Computed values

BN (boron nitride) (No. 187) by r2SCAN+D4 → net magnetization 0.00 Bohr magnetons per atom
alpha-yttrium by PBE → net magnetization 0.00 Bohr magnetons per atom
Cl2 Cs2 I2 Sn1 (No. 42) by r2SCAN+rVV10 → net magnetization 0.00 Bohr magnetons per atom
S2 Ta3 (No. 4) by r²SCAN → net magnetization 0.00 Bohr magnetons per atom
NiRhIr2 (I-4m2) by r²SCAN (remark: the magnetic order is undecided) → net magnetization 0.30 Bohr magnetons per atom
Br1 C1 Gd2 (No. 166) by r²SCAN → net magnetization 3.67 Bohr magnetons per atom
ZnF$_{2}$ (zinc difluoride) (No. 225) by r²SCAN → net magnetization 0.00 Bohr magnetons per atom
Pt3 Si1 Sm1 (No. 99) by r²SCAN (remark: 4f moments left out) → net magnetization 0.00 Bohr magnetons per atom
Ca$_{2}$Al$_{2}$O$_{5}$ (C2A) (No. 46) by r²SCAN → net magnetization 0.00 Bohr magnetons per atom
SrHF (P42/mmc) by r²SCAN → net magnetization 0.00 Bohr magnetons per atom
Ca1 N7 Si4 Y1 (No. 173) by r²SCAN → net magnetization 0.00 Bohr magnetons per atom
Cs1 I1 Rb1 (No. 160) by vdW-DF-cx → net magnetization 0.00 Bohr magnetons per atom
Ca2MgWO6 (P21/c) by r2SCAN+rVV10 → net magnetization 0.00 Bohr magnetons per atom
perovskite KZnF3 (Pm-3m) by r2SCAN+rVV10 → net magnetization 0.00 Bohr magnetons per atom
K1 Li1 O4 Y2 (No. 166) by r²SCAN → net magnetization 0.00 Bohr magnetons per atom
Ba1 Rh2 Sb2 (No. 139) by r2SCAN+rVV10 → net magnetization 0.00 Bohr magnetons per atom
YF3 (P-3c1) by r²SCAN → net magnetization 0.00 Bohr magnetons per atom
Ga1 Th2 (No. 140) by PBE → net magnetization 0.00 Bohr magnetons per atom
Bi1 Pb3 Te5 (No. 156) by r²SCAN → net magnetization 0.00 Bohr magnetons per atom
Mo2 Ni15 Sr2 (No. 166) by r²SCAN → net magnetization 0.32 Bohr magnetons per atom
Hf1 P1 S1 (No. 129) by r²SCAN → net magnetization 0.00 Bohr magnetons per atom
RbTa(AsO4)2 (P-3) by r²SCAN → net magnetization 0.00 Bohr magnetons per atom
Cs2 Ga4 Ir3 Li1 (No. 139) by PBE → net magnetization 0.00 Bohr magnetons per atom
A15 Nb3Ga (Pm-3n) by r²SCAN → net magnetization 0.00 Bohr magnetons per atom